First-principles data

| Compound | Symmetry | System | Theory | Result |
|---|---|---|---|---|
| ordered W₀.₆₂₅Mo₀.₃₇₅ | P2, No. 3 | at p = 12 GPa | r²SCAN | unit cell dimension a 2.705 angstrom; unit-cell parameter b 8.861 angstrom; c-axis length 5.184 angstrom; crystallographic density Dx 16.38 g/cm^3; average nearest-neighbor distance 2.704 angstrom; smallest first-neighbour distance of molybdenum 2.703 angstrom |
| KLaSiS₄ | P2₁/m, No. 11 | biaxial ε∥ = -1.2%, (001) plane | r²SCAN | mean atomic volume 25.6 Å³ per atom |